DFT results

indium zinc oxide (amorphous, 2 In per 1 Zn), In atom (bonded to 5 O; 3.12 Å from the defect) at interstitial H (charge -1; as a hydroxyl; nearest metals Zn at 2.6 Å, In at 2.7 Å, In at 2.8 Å, Zn at 2.9 Å and In at 3.1 Å) | r2SCAN (remark: such values missed their lab check, which had only other elements; a learned potential made the glass; it may ionize in a larger cell; metals trap two of the electrons, and in HSE06 such forms are almost never as stable as charge +1) | quadrupole coupling C_Q of ¹¹⁵In: 205 MHz | field-gradient asymmetry η: 0.68
gas-phase dissociation AlMe3(py)⁻ → AlMe3⁻ + pyridine, py: pyridine | ωB97M-V//ωB97X-D3(BJ) (remark: not checked against measurements) | dissociation energy at 0 K: 2.05 eV
gas-phase Cl⁻ elimination from CH3Cl⁻ (a complex of weakly interacting fragments) to form CH3 | ωB97M-V//ωB97X-D3(BJ) (remark: not checked against measurements) | dissociation energy at 0 K: 0.16 eV
amorphous HfO2, one H2O molecule, at one cell's lowest site, centred 2.08 Å from the nearest atom of the undisturbed glass, closest contact H to O 1.43 Å, at rest | r2SCAN+rVV10 (remark: a learned potential made the glass; bonds of the glass change; for the intact gas, which may also react with the glass) | harmonic wavenumber of the guest with the glass held still (highest mode): 2920 cm-1 | harmonic wavenumber of the guest with the glass held still (2nd highest mode): 2410 cm-1 | harmonic wavenumber of the guest with the glass held still (3rd highest mode): 1570 cm-1 | harmonic wavenumber of the guest with the glass held still (4th highest mode): 1190 cm-1 | harmonic wavenumber of the guest with the glass held still (5th highest mode): 1040 cm-1 | harmonic wavenumber of the guest with the glass held still (6th highest mode): 760 cm-1